Calculated properties

PET-OMAD-S+D3(BJ) (machine-learned potential) predicts that SrMg3O4 [Pm-3m] (remark: doubtful: the cell and its end members may not have kept one structure) has an energy of mixing from SrO and MgO in the Fm-3m structure of 340.5 meV/atom.
DFT-LDA gives Sr3MgO4 [Pm-3m] (remark: doubtful: the cell and its end members may not have kept one structure) an energy of mixing from SrO and MgO in the Fm-3m structure of 224.6 meV/atom.